When Li4Ni3Fe(PO4)4 (space group Pm) is calculated with r2SCAN+U, the minimum P–O interatomic distance is 1.52 Å, the minimum Ni–O interatomic distance is 2.03 Å, the minimum Fe–O interatomic distance is 2.05 Å and the minimum Li–O interatomic distance is 2.07 Å. We ran r2SCAN meta-GGA on HfPuBa₂N₄ (space group P4mm) and found that its N_V (300 K) is 2.5e+20 cm^-3, its energy separation to the next valence band of the same spin is 0.58 eV and its ΔE to VB top of opposite spin is 1.06 eV. When ZnCeBa₂S₅ (space group Cmc2₁) is calculated with r2SCAN+rVV10, the number of electrons in occupied 5p states per Ba atom is 6.0, the occupied Ba 5p band center relative to the valence band maximum is -11.71 eV, the number of electrons in occupied 5d states per Ce atom is 2.2, the number of electrons in occupied 4f states per Ce atom is 1.0, the occupied Ce 4f band center relative to the valence band maximum is -0.96 eV and the number of electrons in occupied 3d states per Zn atom is 10. We ran r2SCAN meta-GGA on SnIn₄Co₂Zr₄ (space group P2/m) and found that its plasma energy is 2.31 eV, its Fermi velocity v_F (rms) is 3.90 ×10⁵ m/s, its interconnect figure of merit ρλ is 37.9 ×10⁻¹⁶ Ω m², its min. plasma freq. is 1.66 eV, its ħω_p (max) is 3.20 eV and its figure of merit ρλ along the optimal transport axis is 20.6 ×10⁻¹⁶ Ω m². When VRhPdS₄ (space group Imma) is calculated with r2SCAN meta-GGA, the number of electrons in occupied 4d states per Pd atom is 8.9, the centroid of the occupied Pd 4d PDOS (E_F = 0) is -2.89 eV, the number of electrons in occupied 4d states per Rh atom is 7.8, the centroid of the occupied Rh 4d PDOS (E_F = 0) is -2.92 eV, the number of electrons in occupied 3d states per V atom is 3.7 and the centroid of the occupied V 3d PDOS (E_F = 0) is -2.17 eV. We ran r2SCAN meta-GGA on MnN (space group P-1) and found that its electron band mass is 0.68 m₀. We ran r2SCAN+U on CrInAsO₆ (space group P4₂nm) and found that its minimum As–O interatomic distance is 1.83 Å, its minimum Cr–O interatomic distance is 1.91 Å and its minimum In–O interatomic distance is 2.08 Å. When MoCdTl₂F₆ (space group Fm3̄m) is calculated with r2SCAN+U, the imaginary part of the dielectric constant due to interband transitions at 3 eV is 0.50 and the imaginary part of the dielectric constant due to interband transitions at 5 eV is 0.07. When C4H4Mn3O10P2 (space group P-1) is calculated with HSE06 hybrid DFT, the calculated direct band gap is 4.86 eV. We ran r2SCAN+rVV10 on C6H10CuN2O6S (space group P-1) and found that its modulus of the sulfur nuclear quadrupole coupling e²Qq/h is 38.7 MHz and its frequency of the uppermost S NQR line is 21.3 MHz. We ran r2SCAN meta-GGA on Zr2V3Ru (space group P63/mmc) and found that its mean Bader atomic volume of zirconium is 15.3 Å^3, its mean Bader atomic volume of vanadium is 14.9 Å^3 and its mean Bader atomic volume of ruthenium is 23.7 Å^3. We ran r2SCAN meta-GGA on ZrMgSc₄ (space group C2/m) and found that its mean Bader atomic volume of scandium is 19.2 Å^3, its mean Bader atomic volume of magnesium is 18.6 Å^3 and its mean Bader atomic volume of zirconium is 50.0 Å^3. We ran r2SCAN meta-GGA on Sn₂CuNiLa (space group P4/nmm) and found that its imaginary part of the dielectric constant due to interband transitions at 3 eV is 11 and its imaginary part of the dielectric constant due to interband transitions at 5 eV is 8.6. When AlCuGeS₄ (space group I4̄) is calculated with r2SCAN meta-GGA, the elastic modulus c16 is 0.4 GPa. We ran r2SCAN meta-GGA on Sn₂Ag₂Y (space group I4/mmm) and found that its density of states at the Fermi level is 0.23 per eV per atom. We ran r2SCAN+rVV10 on CaSb₂F₁₂ (space group C2) and found that its atomic volume is 14.0 A^3/atom.